DFT results

| formula | symmetry | case | method | remark | result |
|---|---|---|---|---|---|
| an extra In atom in amorphous SiOₓ with x = 1.75 | - | charge +1, mean over cells' lowest sites | DFT (r2SCAN) | this method missed its lab check; the glass is a bond-switching model | minimum interatomic distance to In 2.81 Å |
| wurtzite AlN | P63mc | Y on Al's site next to a vacancy of N, charge +2, spin 1/2, about Cs symmetry, nucleus: N with 4 Al at 1.85 to 1.94 Å, 1.85 Å from the atom with the most spin, mean of 2 alike | DD-PBE0 on HSE06 geometries | - | ¹⁴N isotropic hyperfine coupling constant 5.37 MHz; ¹⁴N anisotropic hyperfine constant b (A∥ = a + 2b) 0.91 MHz; ¹⁴N NQCC 0.70 MHz; site spin magnetisation (Voronoi-cell integration) 0.018 electrons |
| dissociation of Si3H8* into SiH3SiHSiH3* and H* on the Si-terminated C54 TiSi2(111) surface precovered with 5.9 I atoms/nm² | - | A = 1.36 nm² | harmonic transition-state theory on RPBE//rev-vdW-DF2 | the surface itself rearranges; the layer rearranges into a higher form than its reference, and a lower one may exist; the layer has a lower arrangement that the search missed | log10 of the reverse rate constant in s⁻¹ at 300 °C, per site at unit coverages 9.5 |
| zinc orthostannate | P4_122 | copper interstitial defect (Cu_i), using elemental reference phases for the atomic chemical potentials | rev-vdW-DF2 with HSE06 band edges | a lower state may be missing; not checked against measurements | defect formation energy with EF halfway between the VBM and CBM 1.45 eV; equilibrium charge state for a mid-gap Fermi level 1 e |
| the reaction Ni(tmeda)Cl2(g) + 2 AlH3(N(CH3)3)(g) → Ni(s) + 2 AlCl(g) + 2 N(CH3)3(g) + 2 C2H2(g) + 2 HCN(g) + 8 H2(g) | - | tmeda: tetramethylethylenediamine | RPBE//rev-vdW-DF2 | this method missed its lab check, putting depositions too far uphill | electronic energy of reaction 8.90 eV; ΔG_rxn (200 °C, each gas at 1 bar) -1.71 eV; ΔG_rxn (300 °C, each gas at 1 bar) -3.56 eV; ΔG_rxn (400 °C, each gas at 1 bar) -5.43 eV |
| substrate-free HfO2 film 6 cation layers thick, cut parallel to the (001) plane of the monoclinic P21/c crystal | - | unpassivated slab, 2×1 in-plane supercell, 1 Be in place of Hf and 1 missing O per 53 Å², dopants in the second cation plane | one-shot HSE06 on r2SCAN+rVV10 orbitals and geometries | the same calculation in r2SCAN+rVV10 missed its lab check; the doped film is only metastable with the dopants in the middle | ΔE_seg(Be) relative to the middle of the film, < 0 if favorable -0.889 eV per Be |
| H-terminated Si(100)-(2×1) (one H per dimer atom) | - | band of the C-C stretch of CH3 bonded to C (mixed with the rock of CH3 bonded to C; the 2nd highest in wavenumber of 3 such; one mode per cell) at the reacting site after the step Si-H* + Mo(NtBu)2(NMe2)2 → Si-Mo(NtBu)2(NMe2)* + HNMe2, simulation cell of 1.2 nm² | r2SCAN+rVV10 | the product may have lower forms | harm. freq. 919 cm-1; ω_harm (D in place of H) 740 cm-1 |
| ordered Ga0.875Al0.125As | F-43m, cubic | bromine-for-arsenic substitution, ordered alloy, 16e site, 4 Ga neighbours at a mean 2.46 Å | r2SCAN with HSE06 band edges | a further charge may be stable | q_max (stable charge states) 2 e; lowest stable charge state 0.00 e |
| reactant complex of the gas-phase oxygen transfer Rh(MeCp) + N2O → RhO(MeCp) + N2 | - | in the S = 1 spin state | PW6B95-D3(BJ)//ωB97X-D3(BJ) | not checked against measurements | 298 K enthalpy referenced to the isolated reactants -74.1 kJ mol⁻¹ |
| baddeleyite (zirconia) | - | nitrogen–nitrogen defect pair (N_O–N_O), charge +1, spin 1/2, on the O site with 3 Zr at a mean 2.09 Å and the O site with 3 Zr at a mean 2.09 Å, about C1 symmetry, nucleus: O with 3 Zr at 2.06 to 2.12 Å, 2.74 Å from the atom with the most spin | hybrid DFT (HSE06) | - | a_iso(¹⁷O) -6.16 MHz; ¹⁷O anisotropic HFCC A_aniso (A∥ = A_iso + 2A_aniso) -3.01 MHz; ¹⁷O quadrupolar coupling constant CQ -0.86 MHz; asymmetry parameter η 0.37; site spin magnetisation (Voronoi-cell integration) 0.017 electrons; local s-channel spin population (PAW-sphere projection) 0.001 electrons |
| amorphous In-Ga oxide (In:Ga = 1:2) | - | In atom (bonded to 5 O; to 6 O without the defect; 2.68 Å from the defect) at an O vacancy holding one H (charge +1; as H on metal; the missing O was bonded to 3 In and 1 Ga; nearest metals Ga at 1.9 Å, In at 2.1 Å, In at 2.3 Å, In at 2.7 Å and In at 3.6 Å) | HSE06 on r2SCAN geometries | such values missed their lab check, which had only other elements; a learned potential made the glass | nuclear quadrupole interaction constant C_Q(¹¹⁵In) 219 MHz |
| ordered Hf0.5Zr0.5O2 | Pc | carbon–yttrium defect pair (C_O–Y_Zr), polar orthorhombic phase, Hf and Zr in alternate (001) planes, charge -1, at a 4-fold site of O, C1 symmetry, atom: the defect's C, with 1 O, 2 Hf, 1 Zr and 1 Y as neighbours | DFT (r2SCAN) | - | on-site force constant along the stiffest axis (all other atoms fixed) 28.7 eV/Å²; on-site force constant along the intermediate principal axis (all other atoms fixed) 15.1 eV/Å²; on-site force constant along the softest direction (all other atoms fixed) 12.6 eV/Å² |